compound  space group  case  theory  remark  result
wurtzite AlN  P63mc  Ru on Al's site, charge +2, spin 1/2, about Cs symmetry, nucleus: N with 3 Al at 1.95 to 1.96 Å and 1 Ru at 1.96 Å, 1.96 Å from the atom with the most spin  DD-PBE0 on HSE06 geometries  -  isotropic ¹⁴N hyperfine coupling a -0.01 MHz; axial ¹⁴N hyperfine coupling b (A∥ = a + 2b) 4.01 MHz; quadrupole coupling eQVzz/h of ¹⁴N 2.62 MHz; net spin on the atom (in its Voronoi cell) 0.053 electrons
cubic BN  -  nitrogen-on-boron antisite, charge +1, spin 1/2, about C3v symmetry, nucleus: N with 4 B at 1.55 to 1.57 Å, 2.4 Å from the atom with the most spin, mean of 3 alike  PBEsol on HSE06 geometries  -  isotropic ¹⁴N hyperfine coupling a 5.58 MHz; axial ¹⁴N hyperfine coupling b (A∥ = a + 2b) 1.40 MHz; quadrupole coupling eQVzz/h of ¹⁴N -0.16 MHz; net spin on the atom (in its Voronoi cell) 0.023 electrons
alpha-GaN  -  fluorine on the nitrogen site complexed with lithium on the gallium site, charge +1, spin 1/2, about Cs symmetry, nucleus: N with 3 Ga at 1.94 to 1.95 Å and 1 Li at 2.37 Å, with the most spin  DD-PBE0 on HSE06 geometries  -  isotropic ¹⁴N hyperfine coupling a 24.5 MHz; axial ¹⁴N hyperfine coupling b (A∥ = a + 2b) 34.1 MHz; quadrupole coupling eQVzz/h of ¹⁴N 4.03 MHz; net spin on the atom (in its Voronoi cell) 0.730 electrons
Si2N2O  Cmc21  fluorine on the oxygen site complexed with phosphorus on the silicon site, charge -1, spin 1/2, about C1 symmetry, nucleus: N with 2 Si at 1.66 to 1.67 Å and 1 P at 2.13 Å, 2.13 Å from the atom with the most spin  r2SCAN on HSE06 geometries  this charge is never the stable one; in a test radical the isotropic part was over 25% off the all-electron value  isotropic ¹⁴N hyperfine coupling a 63.6 MHz; axial ¹⁴N hyperfine coupling b (A∥ = a + 2b) 5.48 MHz